DFT results

| Compound | Theory | Remark | Result |
|---|---|---|---|
| film of In(101) on Pm(0001) | r²SCAN+rVV10 | - | W_sep 2.19 J/m²; shortest nearest-neighbour distance across the interface 3.20 Å; contact potential difference 0.579 eV |
| interface of AlₓGa₁₋ₓAs (x = 0.75) with In₀.₁₂₅Al₀.₆₈₇₅Ga₀.₁₈₇₅As on a (001) GaAs substrate | HSE06 with spin–orbit coupling | - | conduction-band edge of In₀.₁₂₅Al₀.₆₈₇₅Ga₀.₁₈₇₅As above that of Al₀.₇₅Ga₀.₂₅As -0.0111 eV; valence-band edge of Al₀.₇₅Ga₀.₂₅As above that of In₀.₁₂₅Al₀.₆₈₇₅Ga₀.₁₈₇₅As -0.0798 eV; computed Eg(Al₀.₇₅Ga₀.₂₅As) 1.96 eV; computed Eg(In₀.₁₂₅Al₀.₆₈₇₅Ga₀.₁₈₇₅As) 1.87 eV |
| SiSe₂(010) on Sr₂Ta₂O₇(010) | r²SCAN+rVV10 with HSE06 band edges | - | valence-band edge of SiSe₂ above that of Sr₂Ta₂O₇ 0.926 eV; conduction-band edge of SiSe₂ above that of Sr₂Ta₂O₇ -0.775 eV |
| film of K₃OI(110) on InP(110) | r²SCAN+rVV10 | - | W_sep 0.304 J/m²; shortest nearest-neighbour distance across the interface 3.18 Å; interface dipole potential -2.33 eV |
| P21/m PbTi3O7(001) on C2/m In2Si2O7(110) | r²SCAN+rVV10 with HSE06 band edges | - | valence-band edge of PbTi₃O₇ above that of In₂Si₂O₇ 1.49 eV; conduction-band edge of PbTi₃O₇ above that of In₂Si₂O₇ -0.00581 eV |
| Mo0.5W0.5Se2 on WSeTe | r²SCAN+rVV10 with HSE06 band edges | - | conduction-band edge of Mo₀.₅W₀.₅Se₂ above that of WSeTe -0.452 eV |
| film of Ta(100) on ZnSb₂O₆(100) | r²SCAN+rVV10 | this method failed a lab check: work of separation | W_sep 4.42 J/m² |
| Sr₃V₂O₈(0001) on MgCl₂(0001) | r²SCAN+rVV10 with HSE06 band edges | - | valence-band edge of Sr₃V₂O₈ above that of MgCl₂ 3.59 eV; conduction-band edge of Sr₃V₂O₈ above that of MgCl₂ 1.82 eV |
| Pm-3m FeCo(110) on Fm-3m Ar(100) | r²SCAN+rVV10 with HSE06 band edges | this method failed a lab check: a barrier's change between two metals on one substrate | Schottky barrier Φn 4.12 eV; Schottky barrier Φp 6.29 eV |
| film of NaYS₂(0001) on BaAgP(0001) | r²SCAN+rVV10 | - | W_sep 1.26 J/m²; shortest nearest-neighbour distance across the interface 2.80 Å; interface dipole potential -0.824 eV |
| interface of ZnₓMg₁₋ₓS (x = 0.4375) with GaP on a (110) Zn₀.₄₃₇₅Mg₀.₅₆₂₅S substrate | HSE06 with spin–orbit coupling | this method failed a lab check: barrier for electrons | conduction-band edge of GaP above that of Zn₀.₄₃₇₅Mg₀.₅₆₂₅S -0.0679 eV |
| film of TaB(010) on NbC(100) | r²SCAN+rVV10 | - | W_sep 6.07 J/m²; shortest nearest-neighbour distance across the interface 2.10 Å; contact potential difference 0.761 eV |
| MoₓW₁₋ₓSe₂ (x = 0.25)/WSeS bilayer | r²SCAN+rVV10 with HSE06 band edges | - | conduction-band edge of Mo₀.₂₅W₀.₇₅Se₂ above that of WSeS 0.439 eV |
| R-3m Sr2NI(10-14) on Fm-3m Mg2Ge(111) | r²SCAN+rVV10 with HSE06 band edges | - | valence-band edge of Sr₂NI above that of Mg₂Ge -1.59 eV; conduction-band edge of Sr₂NI above that of Mg₂Ge 0.787 eV |
| film of CdP₂(100) on Bi₂SiO₅(100) | r²SCAN+rVV10 | - | shortest nearest-neighbour distance across the interface 2.29 Å; interface dipole potential -1.25 eV |
| monoclinic HfO₂(11-1) on Sr₃SiO₅(101) | r²SCAN+rVV10 with HSE06 band edges | - | valence-band edge of HfO₂ above that of Sr₃SiO₅ -0.231 eV; conduction-band edge of HfO₂ above that of Sr₃SiO₅ -0.177 eV |